Within r2SCAN, GaF2 (C2/c, #15) is found to have a bulk modulus of 40 GPa.